Computed values

Calculations on Ba2Mg3CdSb4 [C222] with SCAN (remark: doubtful: it includes the strain energy of another functional's geometry) yield a formation energy referenced to the I4/mmm phases of BaMg2Sb2 and BaCd2Sb2 of -7.029 meV/atom.